DFT results

* Ca2MgS3 (#71): DFT (LDA) (remark: doubtful) electron effective mass 0.43 electron masses
* SrLaAsS (#160): DFT (r2SCAN) electron effective mass 0.36 electron masses
* Sr3TaN3 (Cmcm): DFT (r2SCAN) electron effective mass 0.78 electron masses
* InGaSSe (#156), sheet, 2-layer-thick film: HSE06+D3 electron effective mass 0.19 electron masses